Q: What does PBEsol give for GaNi3C (R-3m)?
A: The atomic volume is 10 A^3/atom.

Q: What does SevenNet-l3i5 (machine-learned potential) give for Ag4Pd2Ba (I4/mmm)?
A: The incompressibility is 88 GPa.

Q: What does PBEsol+DMFT give for a Ni3Sr2(10-10) slab (P-3m1) (film thickness 7.0 Å)?
A: The maximum long-time d-shell magnetic moment in the paramagnetic phase is 0.377 Bohr magnetons, the largest instantaneous d-shell moment m_inst is 0.986 Bohr magnetons and the mass enhancement m*/m is 1.988.

Task: estimate the r2SCAN+D3(BJ) result for Nb substituting for In (Nb_In) in In2CdO4 (I41/amd) (1-in-8 replacement) (remark: doubtful: the moment doesn't fit the electron count, so bands are partly filled on this k-mesh).
Answer: net μ_spin per cell 1.187 Bohr magnetons and maximum local spin moment 0.577 Bohr magnetons

Q: What does HSEsol give for MgSc4Ag5 (P4/mmm)?
A: The calculated VBM–CBM gap is 0.0 eV.

Task: estimate the HSE06 result for P substituting for N (P_N) in TaN (I41md) (1-in-18 replacement) (remark: doubtful: the k-points may have missed a band edge, or a crossing of bands).
Answer: calculated maximum bandgap in the neighbourhood of the Fermi energy 0.723 eV and calculated HOMO-LUMO gap 0.723 eV
Measurements on undoped TaN (ε, hexagonal B35) find a band gap of 0 eV (a metal, no gap).

Task: estimate the WC result for Pt2FeTi (I4/mmm).
Answer: electronic density of states near the Fermi level (within about 0.2 eV) 0.626 states/eV per atom, mean Fermi velocity ⟨vF⟩ 4.046 10⁵ m/s, spin polarization near the Fermi level -33.06 % and maximum local spin moment 2.644 Bohr magnetons

Task: estimate the optPBE-vdW result for a neutral Mo self-interstitial (Mo_i) in MoAs (P3m1) (36-atom supercell).
Answer: electronic density of states near the Fermi level (within about 0.4 eV) 0.557 states/eV per atom

Q: What does PBEsol give for a NiRuScSi2(100) slab (I-4m2) (film thickness 11.5 Å)?
A: The γ_surf is 2.3 J/m2.

Q: What does PET-OMat-S (machine-learned potential) give for ordered Ga0.6Al0.4P0.8Sb0.2 (Imm2)?
A: The atomic volume is 23 A^3/atom.

Task: estimate the AM05 result for the (010) surface of Y2PdCuAl4 (Amm2) (10.6 Å film).
Answer: electronic density of states near the Fermi level (within about 0.2 eV) 0.497 states/eV per atom

Q: What does vdW-DF2 give for Sn3Sc4Y2O2 (I4/mmm)?
A: The electronic density of states near the Fermi level (within about 0.4 eV) is 0.555 states/eV per atom.

Q: What does PBEsol give for the (100) surface of LaIrRhSnP (P4/nmm) (8.2 Å film)?
A: The WF is 4.0 eV.

Q: What does r2SCAN give for In substituting for Fe in FeCo2Ga (Fm-3m) (1 in 8)?
A: The a is 5.712 Å, the mean dopant-site bond length (CN = 8) is 2.553 Å and the relative variation of the volume per atom is 2.177 %.

Task: estimate the r2SCAN result for a neutral Mn self-interstitial (Mn_i) in MnBaS2O8 (P321) (36-atom supercell).
Answer: net μ_spin per cell 18 Bohr magnetons and maximum local spin moment 4.193 Bohr magnetons

Q: What does r2SCAN give for Y substituting for Ba in Ba2SrMgO (P4/mmm) (1 in 12)?
A: The energy of substitution is -0.2 eV.

Task: estimate the BEEF-vdW result for neutral Cd on the Zn site (Cd_Zn) (site 2 of 2) in Zn2Cd2Mg3O7 (Cm) (42-atom cell, μi = μi(pure element)) (remark: doubtful: it includes the strain energy of another functional's geometry).
Answer: formation energy 1.4 eV

Q: What does PBEsol+D3 give for Sn4Ge4AsO15 (Imm2) (remark: doubtful: the moment doesn't fit the electron count, so bands are partly filled on this k-mesh)?
A: The maximum local spin moment is 0.570 Bohr magnetons.

Task: estimate the r2SCAN+SOC result for the (110) surface of Ti2RuAu (P4/mmm) (6.4 Å film).
Answer: WF 4.3 eV

Q: What does MACE-MPA-0 (machine-learned potential) give for Zr3HfN (Pm-3m)?
A: The incompressibility is 134 GPa.

Task: estimate the MACE-MPA-0 (machine-learned potential) result for ordered SrPbSi0.25Ge0.75 (Pm).
Answer: shear modulus (VRH average) 10.75 GPa, polycrystalline Young's modulus (Hill) 29.39 GPa, ω_max(Γ) of the simulation cell 175.2 cm^-1, energy of mixing ΔE_mix (reference states: SrPbSi and SrPbGe, both in space group Pnma) -0.934 meV per atom, VRH Poisson's ratio 0.368 and longitudinal sound velocity vl (polycrystalline) 2.776 km s⁻¹

Q: What does r2SCAN give for a two-dimensional (2D) nanosheet of GeTe (P3m1) (3-layer) (remark: doubtful)?
A: The ionization potential is 4.8 eV.

Q: What does PBEsol give for La2CoSiGe (Cm)?
A: The heat of formation is -0.7 eV per atom.

Task: estimate the r2SCAN result for a neutral Ga monovacancy (V_Ga) (next to 4 As) in ordered Ga0.4Al0.6P0.2As0.8 (Imm2) (30-atom cell, μi = μi(pure element)).
Answer: formation energy 4.2 eV

Q: What does HSE06 give for the (11-20) surface of B2PSb (R3m) (5.2 Å film) (remark: doubtful: it includes the strain energy of another functional's geometry)?
A: The γ_surf is 1.4 J/m2.

Q: What does r2SCAN+D3(BJ)-ATM give for Zn3AuSr2 (Fmmm)?
A: The electronic density of states near the Fermi level (within about 0.4 eV) is 0.588 states/eV per atom.

Task: estimate the HSE06 result for the (101) surface of BaGd2PdO5 (P4/mbm) (6.5 Å film).
Answer: ionization potential 4.8 eV

Q: What does HISS give for a Ga5IrSc3(10-10) slab (P-62m) (film thickness 22.8 Å) (remark: doubtful: it includes the strain energy of another functional's geometry)?
A: The γ_surf is 1.7 J/m2.

Task: estimate the SG4 result for Sn2In6Ag2Au5Cu (Fmm2) (remark: doubtful: it includes the strain energy of another functional's geometry).
Answer: energy of mixing ΔE_mix (reference states: Au3AgIn3Sn and Cu3AgIn3Sn, both in space group Pmm2) 7.514 meV per atom

Task: estimate the HISS result for ordered LaAs0.5Sb0.5 (P63/mmc).
Answer: calculated VBM–CBM gap 0.0 eV

Q: What does r2SCAN+D3(BJ)-ATM give for a GaSc3O(110) slab (Cmcm) (film thickness 12.7 Å)?
A: The electronic density of states near the Fermi level (within about 0.2 eV) is 0.751 states/eV per atom.

Q: What does HSE06 give for AgLaSrSe3 (P21/m)?
A: The calculated minimum direct energy gap is 2.020 eV.